compound  symmetry  theory  ε∞ (isotropic average)  n∞ (orientational average)  extraordinary minus ordinary refractive index
ordered LiI0.75Cl0.25  Pm-3m  GGA-PBE  3.779  1.944  0.000